Computed values

When C12H10N2O5Pb (Cc, no. 9) is calculated with r2SCAN+rVV10 shifted to the HSE06 gap, the long-wavelength refractive index is 1.77, the clamped-ion dielectric permittivity ε(∞) is 3.14, the refractive index at 589 nm is 1.81, the zero-frequency electronic birefringence Δn(0) is 0.114, the Δn at 589 nm is 0.124 and the Abbe number Vd is 25.
We ran HSE on Cd3NaCs4F12 (Im-3m, no. 229) and found that its calculated electronic band gap is 0.00 eV.